Compound & Symmetry & Case & experiment & Method & Remark & Result \\
\hline
Ti$_3$N & R$\bar{3}$c, no. 167 & (10$\bar{1}$0) surface plane, 4.4-Å-thick slab & - & DFT-r2SCAN & - & surface formation energy 2.42 J m⁻² \\
NaLiO2 & Cmmm & - & - & MACE-MPA-0 (machine-learned potential) & - & V/N 13.1 Å³ per atom \\
LaAgO & P4/nmm & (100) surface, 12.0 Å film & - & DFT-HSE06 & - & computed band gap E$_g$ 0.00 eV \\
La2Pd2SiGe3 & Amm2 & - & - & DFT-PBEsol & - & DOS within ~0.4 eV of E$_F$ 0.424 states/eV per atom; ΔE$_{mix}$ vs. Cmcm LaPdGe$_2$ and Cmcm LaPdSi$_2$ 14.84 meV/atom \\
Al2S3 & I41md & Te substituting for S (3-fold site), 1 in 24 & - & DFT-r2SCAN & - & a 6.786 Å; cell parameter along the c axis 10.69 Å; ⟨d$_{NN}$⟩ (dopant site, 3-fold coordination) 2.612 Å; relative variation of the volume per atom 2.300 % \\
AgHS & Aem2, no. 39 & S-site P, on 1 of 8 sublattice sites & - & TASK & doubtful & total spin moment per cell 0.329 Bohr magnetons; largest atomic spin magnetic moment 0.089 Bohr magnetons \\
GaPdCaSr & C2, no. 5 & Ga-site Ge, on 1 of 7 sublattice sites & - & r²SCAN+SOC & - & DOS within ~0.4 eV of E$_F$ 0.583 states/eV per atom \\
CoPdNi & C2/m & (100) surface, 10.6 Å film & - & EAM (force field) & - & surface formation energy 1.67 J m⁻² \\
IrTa & I4$_1$/amd, no. 141 & - & - & PET-OMat-S (machine-learned potential) & - & compression modulus 267 GPa \\
Cu$_4$Sc$_2$YLaO$_8$ & C2/m, no. 12 & - & - & DFT-HSE06 & - & computed band gap E$_g$ 3.65 eV \\
AlPd$_2$Nb & P4/mmm, no. 123 & - & - & HISS & - & DOS within ~0.4 eV of E$_F$ 0.473 states/eV per atom \\
BaBiO3 & R3 & - & - & DD-r²SCANH & - & computed widest band gap in the vicinity of the Fermi level 3.460 eV; computed gap between the highest occupied and lowest unoccupied levels 3.460 eV \\
AlCuMg$_{14}$ & P$\bar{6}$m2, no. 187 & neutral Al self-interstitial, relative to the pure elements, supercell of 48 atoms & - & DFT-r2SCAN & doubtful: a reported test of magnetic order or of stability may not show what is said of it & defect formation energy 0.41 eV \\
Ga$_5$CoRh$_4$ & P4/mmm, no. 123 & (110) surface plane, 6.3-Å-thick slab & - & DFT-PBEsol & - & total magnetic moment per atom 0.02 μB/atom \\
CuPdBa$_2$P$_2$ & P$\bar{6}$m2, no. 187 & neutral missing Ba atom, calculated in a cell of 24 atoms & - & DFT-PBEsol & doubtful & DOS within ~0.4 eV of E$_F$ 0.523 states/eV per atom \\
CsCl-type InPd & - & Pd-site Ru, on 1 of 16 sublattice sites & - & DFT-HSE06 & - & DOS within ~0.4 eV of E$_F$ 0.259 states/eV per atom \\
Ag$_4$Pd$_5$ & I4/mmm, no. 139 & - & - & DFT-HSE06 & - & DOS within ~0.4 eV of E$_F$ 0.390 states/eV per atom \\
Mg3RuZn8 & P3m1 & - & - & vdW-DF-cx & - & DOS within ~0.4 eV of E$_F$ 0.247 states/eV per atom \\
ZnNi$_2$La$_2$ & Immm, no. 71 & (100) surface plane, 6.5-Å-thick slab & - & DFT-PBEsol & - & surface formation energy 1.13 J m⁻² \\
Nb3B2 & P4/mbm & (101) surface, 8.7 Å film & Nb3B2 (P4/mbm): work function = 3.35 eV (extrapolated to 0 K from linear high-temperature dependence) & r²SCAN+SOC & - & work function 3.75 eV \\
PdSrAs & P6$_3$/mmc, no. 194 & - & - & WC & doubtful & DOS within ~0.4 eV of E$_F$ 0.629 states/eV per atom \\
MnFe3Co & - & (010) film, about 8 Å thick (on the ordered crystal's own axes) & - & DFT-PBEsol & - & total magnetic moment per atom 2.11 μB/atom \\
Cu$_2$GeS$_3$ & Imm2, no. 44 & S-site Sn (next to 2 Cu and 2 Ge), on 1 of 15 sublattice sites & - & optB86b-vdW & doubtful: the average over energy may be far from the value at the Fermi level itself, and can even change the other way & DOS within ~0.4 eV of E$_F$ 0.187 states/eV per atom \\
AlPt$_5$ & Cmmm, no. 65 & - & - & DFT-PBEsol & - & lowest ω$_{opt}$(Γ) (< 0 if imaginary) 90.39 cm-1 \\